Calculated properties

Crystal & Space group & Functional & Average DOS within approximately ±0.2 eV of the Fermi level [states/eV per atom] \\
\hline
NbAu3Ni & C2/c & DFT (PBEsol) & 0.505 \\